a free-standing (100) film of 6 cation layers cut from polar orthorhombic (Pca21) HfO2 (polar axis c, 1×2 cell, bare, doped with 2 Sm for Hf and 1 O vacancy per 51 Å² cell, dopants in the outermost cation layer) was studied in r²SCAN on r²SCAN+rVV10 geometries (remark: the same calculation in r2SCAN+rVV10 missed its lab check; the doped film is only metastable; the doped film is only metastable with the dopants in the middle; includes a rearrangement of a face with the dopants in the middle), where its segregation energy from the film's middle (negative if favorable) equals -0.830 eV per Sm.